interstitial hydrogen close to the interface between Si<sub>3</sub>N<sub>4</sub> and GaN(1-100), within amorphous Si<sub>3</sub>N<sub>4</sub>, 1.3 Å off interface 2, attached to 1 N in charge state q = +1, to 1 Si in charge state q = -1
functional: DFT-HSE06
remark: one site in one model; a metastable level; the H stays a proton, with its electrons on the stack's own atoms; this method missed its lab check
transition level above valence band of GaN (0/-1): 2.43 eV
transition level below conduction band of GaN (0/-1): 0.78 eV
transition level above valence band of amorphous Si3N4 (0/-1): 1.44 eV
transition level below conduction band of amorphous Si3N4 (0/-1): 3.00 eV

V_O–H pair near the SiO<sub>2</sub>/GaN heterointerface on the polar faces, interface 1, GaN (0001) (Ga face)/amorphous SiO<sub>2</sub>, d = 1.2 Å into the SiO<sub>2</sub>
functional: DFT-r2SCAN
remark: one site in one model; the passivant doesn't stay bonded at the defect; includes a wider rearrangement of the stack; the same calculation in HSE06 missed its lab check
transition level above valence band of GaN (+3/+1): 0.99 eV

V_O + 2H defect close to the Al<sub>2</sub>O<sub>3</sub>/GaN(0001) interface, interface 1, GaN (0001) (Ga face)/amorphous Al<sub>2</sub>O<sub>3</sub>, d = 4.8 Å into the Al<sub>2</sub>O<sub>3</sub>
functional: HISS
remark: one site in one model; a metastable level in HSE06; the passivant doesn't stay bonded at the defect; a nearby site is lower; a lower state of another sort isn't counted; the same calculation in HSE06 missed its lab check
transition level above valence band of GaN (+4/+3): 2.63 eV